Computed values

Crystal	Space group	Case	Functional	Remark	Result
ScZrRuRh	F-43m	-	DFT (PBEsol)	-	formation energy -0.78 eV per atom
cubic CaYAgGa	F$\bar{4}$3m, #216	-	vdW-DF-C09	-	density of states within about 0.2 eV of the Fermi level 0.562 states/eV per atom; mean Fermi velocity 5.002 10⁵ m/s
tetragonal Ca$_2$OTe	P4/nmm, #129	-	DFT (PBEsol)	-	volume 22.2 Å³ per atom
trigonal AlB$_2$N$_3$	P3m1, #156	biaxially strained by +1% in the (11$\bar{2}$0) plane	DFT (r2SCAN)	-	volume 7.5 Å³ per atom
Cu7Ge	Fm-3m	-	PET-OMat-S (machine-learned potential)	-	shear modulus (Hill average) 41.07 GPa; Young's modulus (Hill average) 111.0 GPa; elastic constant C11 153.4 GPa; elastic constant C12 109.1 GPa; elastic constant C44 62.07 GPa; Poisson's ratio (Hill average) 0.351
tetragonal TaNbAgNi	P4mm, #99	-	hybrid DFT (HSE06)	doubtful: it includes the strain energy of another functional's geometry	formation energy 0.11 eV per atom
monoclinic SnZnS$_2$	C2, #5	-	DFT (PBEsol)	-	static dielectric constant 18.6
tetragonal Ti$_2$ZnSn	P4/mmm, #123	-	hybrid DFT (HSE06)	-	elastic Debye temperature 357.9 K
D022 NbAl3	I4/mmm	-2.4% biaxial strain in the (110) plane	DFT (r2SCAN)	-	lowest optical phonon at the zone centre (negative if imaginary) 187.9 cm⁻¹
trigonal CaIr$_2$O$_6$	P$\bar{3}$1m, #162	constrained to the BaIr$_2$O$_6$ lattice	MS-B86bl	-	calculated band gap 0.00 eV
tetragonal GaB$_2$As$_3$	I$\bar{4}$m2, #119	-	DFT (r2SCAN)	without LO-TO splitting	highest zone-center phonon 657 cm⁻¹
tetragonal Ba$_2$FeAuN	P4/mmm, #123	-	hybrid DFT (HSE06)	-	density of states within about 0.2 eV of the Fermi level 0.409 states/eV per atom; spin polarisation near the Fermi level -25.21 %; shear modulus (Hill average) 26.95 GPa; Young's modulus (Hill average) 68.76 GPa; elastic constant C11 87.45 GPa; elastic constant C12 26.35 GPa